Simulation summary

| crystal | symmetry | case | functional | remark | ΔE relative to the P-3m1 ordered structure (25% unlike pairs) [meV per atom] |
|---|---|---|---|---|---|
| Ag2RbTe2Tl | Pmma | P2/m site ordering, fraction of unlike pairs = 50% | PET-OMAD-S (machine-learned potential) | doubtful: a label or description may not fit the structure that was computed | 18.79 |
| AuGa2PdZr2 | P3m1 | P3m1 site ordering, fraction of unlike pairs = 25% | MS-PBEl | doubtful: it includes the strain energy of another functional's geometry | -2.764 |
| RbAg2TlSe2 | P-3m1 | P-3m1 order with 62% unlike pairs | DFT (PBEsol) | - | 12.22 |